DFT results

a-InGaZnO4 at a low density of 5.53 g/cm³, O atom (neighbours Ga at 1.84 Å (which has 4 O), In at 2.10 Å (4 O), In at 2.14 Å (4 O); 3.48 Å from the defect) at an O vacancy (charge 0; the missing O was bonded to 3 In and 1 Zn; nearest metals In at 1.7 Å, Zn at 2.0 Å, In at 2.5 Å, In at 2.9 Å and In at 2.9 Å); LAK ΔSCF on r2SCAN geometries (remark: not checked against measurements; a learned potential made the glass); O 1s chemical shift in binding energy, referenced to the average of all O sites in the defect-free film: 0.32 eV